Formula	Symmetry	Case	Method	Result
TaN	P63/mmc	-	PBE	average DOS within approximately ±0.2 eV of the Fermi level 0.170 states/eV per atom; Fermi-surface average of vF 4.044 10⁵ m/s
TaNbAsP	Pmm2	+1.6% uniaxial strain along [010], other dimensions held	PBEsol	average DOS within approximately ±0.2 eV of the Fermi level 0.152 states/eV per atom; strain energy Es 3.934 meV per atom; uniaxial stress σ (positive in tension) 5.012 GPa
TaMoSe2Te2	P3m1, No. 156	under biaxial strain of +2.4% in the (0001) plane, other dimensions fixed	LDA	average DOS within approximately ±0.2 eV of the Fermi level 0.521 states/eV per atom; strain energy Es 15.21 meV per atom; average in-plane stress (tensile positive) 4.400 GPa
Au3In3N2Bi2	P4mm	-	PBE+D3(BJ)	average DOS within approximately ±0.2 eV of the Fermi level 0.434 states/eV per atom